Formula & System & Functional & Remark & S–C bond length [Å] & Adsorbate–surface S–W bond length [Å] & z coordinate relative to the highest non-hydrogen atom of the slab without adsorbate [Å] \\
\hline
clean W(110) surface & S atom (bonded to 2 C, and to W of the surface) of intact adsorbed thiophene, surface coverage 0.88 nm⁻² & r²SCAN+rVV10 & at best metastable, as a reacted form is lower & 1.81 & 2.47 & 2.3 \\